Calculated properties

PET-MAD-S 1.6 (machine-learned potential) predicts that W₂CSi (space group P6̄m2) has a GH of 146.8 GPa, a VRH-averaged elastic modulus E of 374.6 GPa, a single-crystal elastic constant C11 of 430.6 GPa, a single-crystal elastic constant C12 of 154.8 GPa, a single-crystal elastic constant C13 of 224.5 GPa and a single-crystal elastic constant C33 of 443.9 GPa.

rSCAN gives Ga2AlPAs2 (space group I-4m2) (remark: doubtful) an electron band mass of 0.11 mₑ.